Calculated properties

| compound | system | functional | remark | segregation energy at the most favourable site relative to the corresponding bulk CuAl2 site, negative if bound [eV] |
|---|---|---|---|---|
| interstitial B at the Σ5 (310)[001] symmetric tilt grain boundary in θ-CuAl2 | 1.1 solute atoms per nm² | PBEsol | not checked against measurements; may include another fault beside the boundary | -0.34 |